First-principles data

When a shorted capacitor of wurtzite Al0.67Sc0.33N (0001) between Ir-ended IrAl(001) electrodes (8 cation planes thick, ordered alloy with zigzag chains of the rarer cation, CsCl-type IrAl strained to fit the film, abrupt single-domain model) is calculated with TASK on r²SCAN+rVV10 geometries (remark: the same calculation in r2SCAN+rVV10 missed its lab check; the electrode is strained by up to 5.7%; includes any change in the interface's bonding), the switching-induced shift of the electron injection barrier (P away from minus toward the electrode) is 0.51 eV. We ran PBEsol on r²SCAN geometries on Sn migration by the vacancy mechanism in TiAlN2 [I41/amd] (an ordered alloy, on N's site, paired with a vacancy of N) (remark: the same calculation in r2SCAN missed its lab check) and found that its diffusion activation energy at constant vacancy concentration is 2.18 eV. We ran GGA-PBEsol on La-doped wurtzite AlN with La on 16.7% of cation sites (fully relaxed Al40La8N48 supercell, one special quasi-random structure) and found that its longitudinal sound velocity v33^D is 8.45 km s⁻¹. When Ba2Mg17 [R-3m, #166] (crystal structure from r2SCAN) is calculated with HSE06 + Boltzmann transport with a constant relaxation time (remark: the same calculation in r2SCAN missed its lab check on Hall coefficients for a constant mean free path), the ordinary Hall effect (OHE) coefficient in a weak a-axis magnetic field at 295 K (negative for electrons) is 2.69 ×10⁻¹⁰ m³/C, the weak-field ordinary Hall constant at 295 K for a c-axis field (positive if hole-like) is 7.56 ×10⁻¹⁰ m³/C and the 295 K ordinary Hall coeff. (low field, avg. over directions, − for electrons, + for holes) is 4.31 ×10⁻¹⁰ m³/C. We ran rev-vdW-DF2//r²SCAN+rVV10 on AlF3/α-cristobalite SiO2(101), single-silanol density 4.9 nm⁻² (not dissociated, surface concentration 0.61E14 cm-2) (remark: the same calculation in r2SCAN+rVV10 missed its lab check; counts from the monomer, though the vapour can be largely dimers) and found that its E_ads (negative for stable adsorption) is -1.73 eV. We ran RPBE//rev-vdW-DF2 on CH3CH2CH2(ads) → CH3CHCH2(ads) + H(ads) on the Ni(111) surface (remark: not checked against measurements) and found that its energy change of the surface reaction, each species adsorbed on its own is -0.27 eV. We ran r²SCAN with semicore states on an O atom (bonded to 3 In and 1 Ga at 1.85 to 2.24 Å) in amorphous InGaZnO4 (defect-free, quenched sample 6) (remark: such values missed their lab check; a learned potential made the glass) and found that its ¹⁷O quadrupole coupling C_Q (eQV_zz/h) is -2.03 MHz. When the gas-phase reaction Sr(Me-amd)2 → Sr(Me-amd) + Me-amd (Me-amd: N,N'-dimethylacetamidinato) is calculated with PBE0-D3(BJ), the r_min(Sr–N), leaving ligand, reactant is 2.477 Å, the longest Sr-N bond length to the leaving ligand in the reactant is 2.480 Å, the Wiberg-Mayer bond order to the leaving group (total) is 0.34, the atoms-in-molecules (AIM) charge on the leaving ligand in the reactant is -0.82 e and the electronic dissociation energy with fragments kept at their geometries in the reactant is 409 kJ mol⁻¹.